formula; space group; system; observed; method; magnetic moment [μB/atom]
AgCr₃O₂F₆; P2₁/c, #14; -; -; PBE+U; 0.2
WVS2Se2; P3m1; +2.4% biaxial strain in the (0001) plane; -; revTPSS; 0.1
Fe₂PbGeI₂; -; atomically thin sheet; -; PBE; 0.9
Ti₃VO₈; Immm, #71; -; -; WC; 0.1
WVS₄; P6̄m2, #187; -; -; WC; 0.1
Sr3ScFeO6; R-3c; -; -; PBE+U; 0.0
EuScAl8; C2/m; -; -; PBEsol; 0.7
FeCo2; P-6m2; -; -; WC; 1.3
CrVO4-type PVO4; Cmcm; spins alternating (001) planes; -; PBEsol; 0.0
Mn₃Sn; P6₃/mmc, #194; +1% biaxial strain in the (0001) plane, other dimensions held; -; PBEsol; 1.3
V₄GaS₈; F4̄3m, #216; -; saturation moment per atom = 0.062 μB; HSE06; 0.4
Fe₃Co₃Pt₂; Pmmm, #47; +0.75% uniaxial strain along [100]; -; LDA; 1.6
VNbSe4; Cmmm; -2% biaxial strain in the (001) plane; -; PBEsol; 0.1
TaVS₅; Pm, #6; -; -; PBE; 0.0
MgEu₂Hg₂; P4/mbm, #127; -; -; PBE+U; 3.0
PbRuO₃; R3m, #160; on the lattice of PbZrO3; -; PBE; 0.4
MgVOF₃; C222₁, #20; -; -; r²SCAN; 0.3
BeFeNi2; P4/mmm; -; -; PBEsol; 0.8
Ni₄MnCu₃; I4/mmm, #139; +1.5% biaxial strain in the (001) plane; -; PBE; 0.6
VNbO₄; Cmmm, #65; +1% uniaxial strain along [010]; -; PBE; 0.3
MnFePdNi₅; P4/mmm, #123; -1.6% biaxial strain in the (100) plane; -; PBEsol; 1.2
Li2Cr2Al2O7; P-31c; -; -; PBE+U; 0.0
VS₂; Pnnm, #58; -; -; PBEsol; 0.3
ScFe2Si3; I4/mmm; -; -; PBE; 0.0